Relaxed structures from a DFT study of RhF6 adsorbed on Rh(111) precovered with 9.9 H per nm²

They can include metastable forms and reference structures, such as a clean host or a free molecule. Learned potentials proposed many of the starting structures, and made any amorphous part.

A slab (F6H10Rh65, net moment 1.1 μB), relaxed in rev-vdW-DF2 with the first 32 atoms held:
81
Lattice="10.7803 0 0 -5.3901 9.336 0 0 0 25" pbc="T T F"
Rh 0 1.556 6
Rh 2.695 1.556 6
Rh 5.39 1.556 6
Rh 8.085 1.556 6
Rh -1.347 3.89 6
Rh 1.347 3.89 6
Rh 4.043 3.89 6
Rh 6.738 3.89 6
Rh -2.695 6.224 6
Rh 0 6.224 6
Rh 2.695 6.224 6
Rh 5.39 6.224 6
Rh -4.043 8.558 6
Rh -1.348 8.558 6
Rh 1.348 8.558 6
Rh 4.043 8.558 6
Rh 1.347 0.778 8.2
Rh 4.043 0.778 8.2
Rh 6.738 0.778 8.2
Rh 9.433 0.778 8.2
Rh 0 3.112 8.2
Rh 2.695 3.112 8.2
Rh 5.39 3.112 8.2
Rh 8.085 3.112 8.2
Rh -1.347 5.446 8.2
Rh 1.347 5.446 8.2
Rh 4.043 5.446 8.2
Rh 6.738 5.446 8.2
Rh -2.695 7.78 8.2
Rh 0 7.78 8.2
Rh 2.695 7.78 8.2
Rh 5.39 7.78 8.2
Rh 5.39 0.002 10.362
Rh 8.087 -0.001 10.368
Rh -1.351 2.339 10.37
Rh 1.345 2.34 10.372
Rh 4.042 2.334 10.362
Rh 6.736 2.334 10.362
Rh -2.692 4.667 10.372
Rh -0.003 4.67 10.391
Rh 2.689 4.668 10.372
Rh 5.389 4.673 10.371
Rh -1.345 7 10.372
Rh 1.341 7.002 10.37
Rh 4.044 7.005 10.369
Rh 6.734 7.004 10.371
Rh -2.7 9.334 10.371
Rh 5.388 9.334 10.369
Rh -0.011 1.582 12.551
Rh 2.682 1.586 12.56
Rh 5.382 1.56 12.587
Rh 8.081 1.587 12.563
Rh -1.359 3.891 12.555
Rh 1.348 3.89 12.557
Rh 4.011 3.886 12.56
Rh 6.754 3.886 12.561
Rh -2.684 6.217 12.553
Rh -0.006 6.234 12.554
Rh 2.667 6.221 12.55
Rh 5.382 6.227 12.613
Rh -1.336 8.546 12.561
Rh 1.318 8.546 12.563
Rh -4.049 8.564 12.613
Rh 4.026 8.568 12.619
H 4.044 0.788 13.541
H 6.717 0.79 13.545
H 5.383 3.106 13.541
H 1.342 0.807 13.551
H 9.421 0.814 13.559
H 4.015 5.437 13.55
H 6.754 5.437 13.551
H -2.679 7.77 13.551
H 2.658 7.773 13.559
H 5.38 7.786 13.588
F -1.428 3.863 14.631
F 1.392 3.865 14.633
F -0.021 6.307 14.63
Rh -0.019 4.679 15.807
F -0.019 3.118 16.824
F -1.374 5.46 16.822
F 1.332 5.463 16.823

A slab (F6H10Rh65), relaxed in rev-vdW-DF2 with the first 32 atoms held:
81
Lattice="10.7803 0 0 -5.3901 9.336 0 0 0 25" pbc="T T F"
Rh 0 1.556 6
Rh 2.695 1.556 6
Rh 5.39 1.556 6
Rh 8.085 1.556 6
Rh -1.347 3.89 6
Rh 1.347 3.89 6
Rh 4.043 3.89 6
Rh 6.738 3.89 6
Rh -2.695 6.224 6
Rh 0 6.224 6
Rh 2.695 6.224 6
Rh 5.39 6.224 6
Rh -4.043 8.558 6
Rh -1.348 8.558 6
Rh 1.348 8.558 6
Rh 4.043 8.558 6
Rh 1.347 0.778 8.2
Rh 4.043 0.778 8.2
Rh 6.738 0.778 8.2
Rh 9.433 0.778 8.2
Rh 0 3.112 8.2
Rh 2.695 3.112 8.2
Rh 5.39 3.112 8.2
Rh 8.085 3.112 8.2
Rh -1.347 5.446 8.2
Rh 1.347 5.446 8.2
Rh 4.043 5.446 8.2
Rh 6.738 5.446 8.2
Rh -2.695 7.78 8.2
Rh 0 7.78 8.2
Rh 2.695 7.78 8.2
Rh 5.39 7.78 8.2
Rh 0.001 0 10.366
Rh 2.691 0.002 10.371
Rh 8.083 0.004 10.363
Rh 1.348 2.34 10.372
Rh 4.043 2.34 10.385
Rh 6.732 2.335 10.373
Rh 9.429 2.332 10.363
Rh -2.696 4.67 10.36
Rh 0.003 4.668 10.353
Rh 2.693 4.669 10.391
Rh 5.38 4.665 10.387
Rh -1.354 7.007 10.365
Rh 1.348 7.002 10.367
Rh 4.037 7 10.372
Rh 6.732 7.006 10.371
Rh -0.002 9.334 10.367
Rh -1.33 3.917 12.53
Rh 1.315 3.898 12.541
Rh -0.023 6.205 12.524
Rh -0.006 1.587 12.565
Rh 2.673 1.581 12.557
Rh 5.376 1.563 12.591
Rh 8.093 1.556 12.595
Rh 4.005 3.912 12.593
Rh 6.737 3.904 12.591
Rh -2.685 6.215 12.57
Rh 2.68 6.242 12.551
Rh 5.359 6.23 12.56
Rh 1.358 8.542 12.557
Rh 4.013 8.548 12.562
Rh -4.059 8.566 12.624
Rh -1.355 8.552 12.607
H 6.735 0.765 13.546
H 8.107 3.138 13.54
H -0.001 7.759 13.54
H 1.334 0.814 13.565
H 4.032 0.801 13.56
H 9.417 0.787 13.556
H 5.596 3.002 13.582
H 6.726 5.44 13.554
H -2.691 7.768 13.574
H 5.353 7.774 13.566
F 1.072 4.005 14.601
F 2.567 6.395 14.616
F 3.854 3.935 14.691
Rh 2.453 4.798 15.824
F 1.085 5.638 16.777
F 2.36 3.256 16.871
F 3.787 5.55 16.888

A slab (F6H10Rh65, net moment 1 μB), relaxed in rev-vdW-DF2 with the first 32 atoms held:
81
Lattice="10.7803 0 0 -5.3901 9.336 0 0 0 25" pbc="T T F"
Rh 0 1.556 6
Rh 2.695 1.556 6
Rh 5.39 1.556 6
Rh 8.085 1.556 6
Rh -1.347 3.89 6
Rh 1.347 3.89 6
Rh 4.043 3.89 6
Rh 6.738 3.89 6
Rh -2.695 6.224 6
Rh 0 6.224 6
Rh 2.695 6.224 6
Rh 5.39 6.224 6
Rh -4.043 8.558 6
Rh -1.348 8.558 6
Rh 1.348 8.558 6
Rh 4.043 8.558 6
Rh 1.347 0.778 8.2
Rh 4.043 0.778 8.2
Rh 6.738 0.778 8.2
Rh 9.433 0.778 8.2
Rh 0 3.112 8.2
Rh 2.695 3.112 8.2
Rh 5.39 3.112 8.2
Rh 8.085 3.112 8.2
Rh -1.347 5.446 8.2
Rh 1.347 5.446 8.2
Rh 4.043 5.446 8.2
Rh 6.738 5.446 8.2
Rh -2.695 7.78 8.2
Rh 0 7.78 8.2
Rh 2.695 7.78 8.2
Rh 5.39 7.78 8.2
Rh 0.002 -0.001 10.361
Rh 2.691 0 10.368
Rh 5.39 0.003 10.364
Rh 8.085 0.007 10.362
Rh -1.348 2.336 10.372
Rh 1.345 2.338 10.379
Rh 4.039 2.335 10.365
Rh 6.739 2.334 10.373
Rh 0.004 4.666 10.392
Rh 2.692 4.679 10.376
Rh 5.39 4.669 10.364
Rh 8.08 4.667 10.358
Rh -4.039 7.009 10.368
Rh -1.342 6.998 10.375
Rh 1.343 7 10.379
Rh 4.045 7.007 10.361
Rh 4.015 3.91 12.537
Rh 2.698 6.241 12.541
Rh 1.34 8.542 12.53
Rh 8.075 1.548 12.604
Rh -0.004 1.565 12.595
Rh 2.691 1.575 12.564
Rh 5.371 1.556 12.601
Rh -1.359 3.921 12.562
Rh 1.379 3.907 12.579
Rh 6.723 3.909 12.594
Rh -2.674 6.219 12.559
Rh -0.001 6.235 12.562
Rh 5.362 6.226 12.557
Rh -1.331 8.545 12.563
Rh -4.046 8.564 12.621
Rh 4.018 8.551 12.553
H -0.135 3.059 13.537
H 5.366 3.125 13.55
H 6.731 5.45 13.546
H 1.34 0.81 13.576
H 4.044 0.779 13.556
H 6.72 0.767 13.558
H 9.418 0.769 13.561
H 8.07 3.138 13.555
H -2.669 7.768 13.556
H 5.363 7.776 13.554
F -0.034 6.168 14.633
F 2.763 6.518 14.61
F 1.774 3.948 14.661
Rh 1.483 5.56 15.812
F 0.25 4.611 16.837
F 1.263 7.125 16.801
F 2.926 4.996 16.85

A slab (F6H10Rh65), relaxed in rev-vdW-DF2 with the first 32 atoms held:
81
Lattice="10.7803 0 0 -5.3901 9.336 0 0 0 25" pbc="T T F"
Rh 0 1.556 6
Rh 2.695 1.556 6
Rh 5.39 1.556 6
Rh 8.085 1.556 6
Rh -1.347 3.89 6
Rh 1.347 3.89 6
Rh 4.043 3.89 6
Rh 6.738 3.89 6
Rh -2.695 6.224 6
Rh 0 6.224 6
Rh 2.695 6.224 6
Rh 5.39 6.224 6
Rh -4.043 8.558 6
Rh -1.348 8.558 6
Rh 1.348 8.558 6
Rh 4.043 8.558 6
Rh 1.347 0.778 8.2
Rh 4.043 0.778 8.2
Rh 6.738 0.778 8.2
Rh 9.433 0.778 8.2
Rh 0 3.112 8.2
Rh 2.695 3.112 8.2
Rh 5.39 3.112 8.2
Rh 8.085 3.112 8.2
Rh -1.347 5.446 8.2
Rh 1.347 5.446 8.2
Rh 4.043 5.446 8.2
Rh 6.738 5.446 8.2
Rh -2.695 7.78 8.2
Rh 0 7.78 8.2
Rh 2.695 7.78 8.2
Rh 5.39 7.78 8.2
Rh 6.741 2.333 10.343
Rh 4.038 7.013 10.342
Rh 2.7 0.027 10.392
Rh 5.391 0.015 10.398
Rh 8.08 0.001 10.359
Rh -1.348 2.339 10.358
Rh 1.336 2.331 10.352
Rh 4.041 2.337 10.352
Rh 0.013 4.658 10.402
Rh 2.695 4.664 10.355
Rh 5.384 4.668 10.352
Rh 8.064 4.659 10.399
Rh -1.349 7.003 10.351
Rh 1.363 6.986 10.395
Rh 6.718 6.992 10.387
Rh -5.387 9.335 10.366
Rh 8.08 1.569 12.544
Rh 4.043 3.898 12.488
Rh -0.023 1.561 12.579
Rh 2.692 1.57 12.596
Rh 5.396 1.573 12.585
Rh -1.384 3.881 12.584
Rh 1.356 3.885 12.591
Rh 6.74 3.872 12.571
Rh -2.696 6.248 12.568
Rh -0.016 6.241 12.599
Rh 2.712 6.244 12.564
Rh 5.37 6.235 12.583
Rh -4.02 8.548 12.575
Rh -1.377 8.54 12.579
Rh 1.368 8.544 12.584
Rh 4.013 8.556 12.556
H 1.299 0.731 13.539
H 4.041 0.739 13.535
H 6.796 0.727 13.538
H 9.413 0.786 13.546
H 1.313 5.481 13.526
H 6.764 5.489 13.52
H 5.414 7.856 13.529
H -0.09 3.085 13.554
H -1.366 5.45 13.566
H -0.002 7.774 13.573
F 2.432 2.935 14.387
F 5.813 3.054 14.366
F 3.943 5.895 14.372
Rh 4.078 3.957 15.22
F 5.447 4.836 16.146
F 4.178 2.343 16.164
F 2.665 4.684 16.203

A slab (F6H10Rh65, net moment 1.1 μB), relaxed in rev-vdW-DF2 with the first 32 atoms held:
81
Lattice="10.7803 0 0 -5.3901 9.336 0 0 0 25" pbc="T T F"
Rh 0 1.556 6
Rh 2.695 1.556 6
Rh 5.39 1.556 6
Rh 8.085 1.556 6
Rh -1.347 3.89 6
Rh 1.347 3.89 6
Rh 4.043 3.89 6
Rh 6.738 3.89 6
Rh -2.695 6.224 6
Rh 0 6.224 6
Rh 2.695 6.224 6
Rh 5.39 6.224 6
Rh -4.043 8.558 6
Rh -1.348 8.558 6
Rh 1.348 8.558 6
Rh 4.043 8.558 6
Rh 1.347 0.778 8.2
Rh 4.043 0.778 8.2
Rh 6.738 0.778 8.2
Rh 9.433 0.778 8.2
Rh 0 3.112 8.2
Rh 2.695 3.112 8.2
Rh 5.39 3.112 8.2
Rh 8.085 3.112 8.2
Rh -1.347 5.446 8.2
Rh 1.347 5.446 8.2
Rh 4.043 5.446 8.2
Rh 6.738 5.446 8.2
Rh -2.695 7.78 8.2
Rh 0 7.78 8.2
Rh 2.695 7.78 8.2
Rh 5.39 7.78 8.2
Rh 2.691 0.004 10.362
Rh 5.389 -0.001 10.366
Rh 8.082 0.004 10.363
Rh 10.777 0.002 10.366
Rh 1.345 2.342 10.372
Rh 4.043 2.343 10.383
Rh 6.733 2.337 10.373
Rh 9.428 2.335 10.363
Rh -2.695 4.669 10.366
Rh 0.001 4.668 10.364
Rh 2.692 4.67 10.393
Rh 5.383 4.663 10.384
Rh -1.353 7.005 10.363
Rh 1.348 7.002 10.364
Rh 4.035 7.001 10.372
Rh 6.732 7.003 10.362
Rh -0.009 6.23 12.541
Rh -0.003 1.583 12.566
Rh 2.675 1.568 12.555
Rh 5.374 1.562 12.595
Rh 8.091 1.552 12.592
Rh -1.332 3.888 12.556
Rh 1.327 3.893 12.55
Rh 4.005 3.912 12.591
Rh 6.725 3.901 12.595
Rh 2.683 6.24 12.55
Rh 5.37 6.236 12.555
Rh -2.71 6.258 12.58
Rh 1.357 8.545 12.556
Rh 4.018 8.547 12.566
Rh -4.031 8.551 12.585
Rh -1.384 8.555 12.58
H 6.739 0.763 13.546
H 8.099 3.119 13.546
H -1.345 5.459 13.533
H -0.01 7.771 13.534
H 1.346 0.798 13.552
H 4.019 0.795 13.559
H 9.418 0.786 13.556
H 5.615 2.983 13.601
H 6.71 5.458 13.559
H 5.372 7.771 13.552
F 1.137 3.933 14.622
F 2.556 6.383 14.622
F 3.907 3.963 14.701
Rh 2.489 4.785 15.834
F 1.101 5.589 16.784
F 2.448 3.248 16.886
F 3.803 5.584 16.887
